DFT results

Calculations on CuIrS2(100) surface in P2/m (t_film = 11.8 Å) with MVS yield an E_vac − E_CBM of 2.82 eV.
Calculations on the (0001) facet of magnesium boron nitride (Mg3BN3) in P6_3/m (t_film = 8.9 Å) with GGA-PBEsol yield an E_vac − E_CBM of 2.96 eV.
With LDA, we obtain for the (100) surface of Ba4PI5 in C2/m (10.1 Å film) an E_vac − E_CBM of 3.21 eV.
With TASK, we obtain for CuSbSe(010) surface in Pnma (t_film = 6.1 Å) an E_vac − E_CBM of 3.94 eV.
Calculations on ordered CuIn0.5Al0.5Te2(100) surface in I-42m (t_film = 15.2 Å) with HSE yield an E_vac − E_CBM of 3.63 eV.
Calculations on the (100) surface of SrCuSeF in P4/nmm (8.0 Å film) with N12-SX yield an E_vac − E_CBM of 2.01 eV.
With HSE12+SOC, we obtain for a two-dimensional crystal of CaMgSbI in R-3m (thickness 1 layer) an E_vac − E_CBM of 3.39 eV.
With HSE, we obtain for CaInO2Cl(100) surface in C2/m (t_film = 10.8 Å) an E_vac − E_CBM of 3.95 eV.